Formula  Space group  System  Method  Remark  CBM depth below vacuum [eV]  measured
indium sesquioxide(010) surface  Pbcn  11.1 Å film  DFT (PBEsol)  -  6.14  In2O3 (Ia-3): electron affinity = 4.45 eV
In₄Se₃S  P2/m  atomically thin sheet, 1 layer  DFT (LDA)  doubtful  4.80  -
dicopper tin trisulfide(010) surface  Fdd2  5.7 Å film  HISS  -  4.81  -
potassium rhodium telluride KRhTe₂  P-3m1  (10-10) face, 17.7 Å film  hybrid DFT (HSE06)  -  3.48  -
indium gallium arsenide InGaAs₂  P-4m2  (100) face, 18.7 Å film  HISS  -  4.04  -
FrLiZnPo2  I-4m2  (100) surface, 9.1 Å film  HISS  -  3.02  -
ScInS2  P63/mmc  (11-20) surface, 7.3 Å film  DFT (r2SCAN)  -  2.99  -
magnesium cadmium sulfide Mg₂CdS₃  Fdd2  (010) face, 18.1 Å film  hybrid DFT (HSE06)  -  3.39  -